Simulation summary

## heavily Mg-doped 4H-SiC (P6_3mc) with 6.25% substitution on the C sublattice (3.0×10²¹ cm⁻³), periodic array of neutral dopants, site beside 4 Si (quasi-cubic), at the undoped r2SCAN lattice, second-lowest competing form, site symmetry 3m
r2SCAN results
remark: not checked against measurements
energy relative to the preferred form with site symmetry 1: 0.86 eV
mean nearest-neighbor distance of Mg: 2.342 Å
shortest nearest-neighbor distance of Mg: 2.250 Å
longest nearest-neighbor distance of Mg: 2.373 Å
displacement of Mg from the lattice site: 0.81 Å